1. P42/nmc tetragonal HfO$_{2}$, Gd on 12.5% of cation sites, compensating O vacancies on 3.12% of O sites, in-plane lattice fixed to the polar phase's (001) plane at +2% biaxial strain, most stable orientation of this phase, one Hf$_{28}$Gd$_{4}$O$_{62}$ special quasirandom structure: DFT-PBEsol (remark: not checked against measurements; the tetragonal cell is distorted, and is tetragonal only on average; 4f levels left out) calculated bandgap energy (counting any defect levels) 4.16 eV
2. SiBrCl$_{2}$* → SiCl$_{2}$* + Br* on the Si-terminated (10$\bar{1}$1) surface of hexagonal MoSi$_{2}$: RPBE//rev-vdW-DF2 (remark: the surface itself rearranges) E$_{a}$ from the adsorbed reactant 0.34 eV